Calculated properties

Within PBEsol ΔSCF on r²SCAN+rVV10 geometries, a C atom (in C8H24N4Ta; bonded to 3 H and N; one of 8 alike) of the adsorbed product of the step O-H* + Ta(NMe2)5 → O-Ta(NMe2)4* + HNMe2 on α-cristobalite SiO2(101) with 4.9 single silanols per nm² (coverage 0.61 per nm²) (remark: not checked against measurements; the product may have lower forms) is found to have a core-level C 1s binding-energy shift (relative to C bonded to 3 H and N in gaseous Ta(NMe2)5) of 0.43 eV.
Within rev-vdW-DF2//r²SCAN+rVV10, the reaction GeH2(g) + H* → GeH3* (insertion in a surface bond) at a surface Si atom on H-terminated Si(111) (lateral cell size 1.15 nm²) (remark: not checked against measurements) is found to have an adsorption energy E_ads of the reactant (negative = exothermic) of -0.88 eV and an energy change on forming the product from the separated reactants of -2.07 eV.
A Zn atom (bonded to 4 O; 3.92 Å from the defect) at interstitial H (charge -1; as a hydroxyl; nearest metals Zn at 2.4 Å, Zn at 2.4 Å, Ga at 2.5 Å, Zn at 2.6 Å and Ga at 2.8 Å) in non-crystalline In–Ga–Zn oxide with [In]:[Ga]:[Zn] = 4:2:3 was studied in LAK on r²SCAN geometries (remark: such values missed their lab check; a learned potential made the glass; it may ionize in a larger cell; metals trap two of the electrons, and in HSE06 such forms are almost never as stable as charge +1), where its zinc-67 quadrupolar coupling C_Q equals 20.3 MHz.
Within LDA on r²SCAN+rVV10 geometries, an isolated slab with 5 metal-atom layers built from bulk P21/c HfO2 in the (-111) orientation (per face and per 44 Å² cell: 1 O exchanged, each for 2 F) (remark: not checked against measurements) is found to have a surface energy (mean of both faces, relative to the crystal and free HF and H2O at 0 K) of 0.45 J/m², an E − E_ref (ref.: bulk monoclinic P21/c with isolated HF and H2O at 0 K) of 123.2 meV per cation, a surface reaction energy for HF on the bare film, per O swapped for 2 F with H2O eliminated (negative if downhill) of -2.565 eV and an abs. face-to-face vacuum-level offset of 0.00 eV.
the Ta vacancy on the Si/Ta-terminated (11-20) surface of C40 TaSi2 (lowest-energy termination, no surface reconstruction) was studied in RPBE (remark: not checked against measurements; a lower form of the defect may exist; this ideal face wouldn't be stable in equilibrium), where its effective formation energy for the stoichiometric composition of the bulk at 300 °C, relative to that bulk equals 0.09 eV.
Within RPBE//rev-vdW-DF2, the reaction Ru(CH2CHCHCH2)* + O* → Ru* + CH2CHCHCH2O* on Ru(10-15) (remark: an earlier saddle may be higher) is found to have an activation barrier with respect to the separately adsorbed reactants of 2.59 eV.
A Ga atom (bonded to 4 O at 1.82 to 1.88 Å) (the higher in coupling of 2 such) in a-InGaZnO4 at a low density of 5.24 g/cm³ (undefected host, quenched structure no. 7) was studied in HSE06 on r²SCAN geometries (remark: such values missed their lab check; a learned potential made the glass), where its gallium-71 quadrupolar coupling C_Q equals 16.9 MHz.
the CuAl2(001) surface reaction AlH(CH3)2* → Al(CH3)2* + H* (θ phase, Al-terminated slab, 21.9 at./nm² of preadsorbed Cu) (lateral cell area: 1.46 nm²) was studied in RPBE//rev-vdW-DF2 (remark: the surface itself rearranges; the layer rearranges into a lower form than its reference; it may split as it lands; the layer has a lower arrangement that the search missed; the barrier may be too high, as the path starts above the reactants' lowest state; counts from the reactant's rearranged layer; the layer is metastable; the top lies below the separated reactants or products), where its activation barrier relative to the adsorbed reactant equals 0.86 eV.